First-principles data

monoclinic MoZr2N3 (P21/m) was studied in MACE-MPA-0 (machine-learned potential), where its bulk modulus K equals 261 GPa.
the (001) orthorhombic Pb2CdS3 surface (Cmcm) (5.8-Å-thick slab) was studied in PBEsol, where its computed band-gap energy equals 1.28 eV.
Within EAM (force field), Ti2Pt3Cu3 (R32) (remark: without LO-TO splitting) is found to have a highest-frequency Γ mode without LO–TO splitting of 280 cm-1.
Within r²SCANh, the (010) monoclinic CdPbAsP surface (Cc) (8.6-Å-thick slab) is found to have an ionization potential of 5.37 eV.
tetragonal CaRhBi2 (P4/nmm) was studied in r2SCAN, where its formation enthalpy equals -0.54 eV atom⁻¹.
Within PBEsol, a neutral Pd-on-Co antisite (next to 11 Co and 1 Pd) in Co8Pd (I4/mmm) (27-atom cell, Pd-rich) is found to have a formation energy of 0.35 eV.
A neutral Rb vacancy (V_Rb) in hexagonal Rb2NaP (P63/mmc) (32 atoms/cell) was studied in LDA (remark: doubtful), where its total spin moment m_s of the cell equals 0.395 μB and its maximum spin magnetic moment on a single atom equals 0.021 μB.
The neutral Li interstitial (Li_i) in hexagonal cesium hydride (P-6m2) (36-atom supercell, Cs-rich conditions) was studied in PBEsol (remark: doubtful), where its formation energy equals 0.90 eV.
A neutral Sc vacancy (V_Sc) in trigonal Sc3PdGa5 (P31m) (27-atom supercell, referenced to the pure elements) was studied in r²SCAN+D3(BJ)-ATM, where its formation energy equals 3.43 eV.
Within r²SCAN+D3(BJ), monoclinic ordered TiS1.5Te0.5 (Pm) is found to have a DOS within ~0.4 eV of E_F of 0.345 states/eV per atom.
hexagonal Cr5Ge3C (P63/mcm) was studied in PBEsol, where its unit-cell parameter a equals 7.003 angstrom and its c-axis lattice parameter equals 4.908 angstrom.
Mn substituting for Co in La2Co2Si (R-3m) (1 in 14) was studied in LDA, where its DOS within ~0.4 eV of E_F equals 1.141 states/eV per atom, its spin polarization near the Fermi level equals -3.07 %, its total spin moment m_s of the cell equals 2.585 μB and its maximum spin magnetic moment on a single atom equals 2.734 μB.